First-principles data

Crystal  Symmetry  Method  Remark  Energy relative to the composition-weighted average of MoPd₅Ag₂ and MoPd₅Cu₂ in their I4/mmm forms [meV atom⁻¹]
AgCuMoPd₅  Fmm2, no. 42  vdW-DF3-opt1  doubtful: it includes the strain energy of another functional's geometry  18.59